First-principles data

crystal, symmetry, functional, magnetization M [μB/atom]
V₂Ni₃, Cmcm, PBEsol+SOC, 0.3
Hf₃VFe₄, P4/mmm, DFT (PBEsol), 0.1